Computed values

crystal, space group, system, theory, "near-Fermi-level density of states (DOS, window half-width ≈ 0.4 eV) [states/eV per atom]"
hexagonal CaAu₂Al, "P6₃/mmc, #194", "La on the Ca site, 1 in 8", mBEEF, 0.404